{"compound": "C_O point defect close to the interface of amorphous SiO2 on amorphous InGaZnO4", "system": "depth in a-InGaZnO4 = 6.4 Å, relative to interface 2", "method": "HISS", "remark": "one site in one model; a metastable level in HSE06; includes a wider rearrangement of the stack; an unsure charge correction; the same calculation in HSE06 missed its lab check", "+3/+2 trap level above the valence band edge of amorphous InGaZnO4 [eV]": 2.33}
{"compound": "interstitial-type N defect near the boundary of non-crystalline Al2O3 on non-crystalline InGaZnO4", "system": "1.1 Å into the amorphous InGaZnO4 from interface 1, bonded to 1 Ga + 2 O at charge +3, bonded to 1 Al + 1 Ga + 1 O + 1 Zn at charge -1", "method": "r2SCAN meta-GGA", "remark": "one site in one model; the glass itself may hold the carrier; a lower electronic state wasn't relaxed; not converged with the cell's size; the same calculation in HSE06 missed its lab check", "+3/+1 trap level above the valence band edge of amorphous InGaZnO4 [eV]": 0.86}